Calculated properties

When AgAu₂TeSe₃Cl (#8) is calculated with DFT (r2SCAN), the volume is 27.3 Å³ per atom.
When Sc₃AlN₄ (#221) (under an applied pressure of 4 GPa) is calculated with DFT-PBEsol, the volume is 10.4 Å³ per atom.
We ran hybrid DFT (HSE06) on Li₂PbGeS₄ (#121) and found that its volume is 20.9 Å³ per atom.
When MgZrAuAg (#216) is calculated with PET-OMAD-S (machine-learned potential), the volume is 18.3 Å³ per atom.
We ran MS-B86bl on LaCu₂P₂ (#139) and found that its volume is 16.8 Å³ per atom.
We ran DFT (r2SCAN) on RbAlSi (P-6m2) and found that its volume is 30.4 Å³ per atom.
We ran DFT (r2SCAN) on ScMo5 (C2/m) (+0.75% biaxial strain in the (001) plane) and found that its volume is 16.4 Å³ per atom.
We ran r2SCAN+rVV10 on Mg₂CdO₃ (#164) (under an applied pressure of 4 GPa) and found that its volume is 10.2 Å³ per atom.
When SrMgAgSi₂ (#119) is calculated with DFT (LDA), the volume is 19.8 Å³ per atom.
When Ni3Cu (P4/mmm) is calculated with MS2, the volume is 10.5 Å³ per atom.
When Ti₄Ni₄In₂BiSb (#82) ((001) in-plane biaxial strain of -1%) is calculated with HSEsol, the volume is 16.6 Å³ per atom.
When Al₃BP₃Sb (#38) is calculated with DFT-PBEsol, the volume is 19.9 Å³ per atom.